1. pristine copper (111) substrate, surface Cu atom (bonded to 9 Cu, and to B and Cl of the adsorbate; 0.1 Å above the adsorbate-free surface's top heavy atom; one of 3 alike) beside intact adsorbed BCl3, coverage 1.14 × 10¹⁴ cm⁻²: r²SCAN+rVV10 shortest Cu-Cu bond distance 2.51 Å, longest Cu–Cu bond length 2.56 Å, Cu–B bond length to the adsorbate 2.32 Å, Cu–Cl bond length to the adsorbate 2.46 Å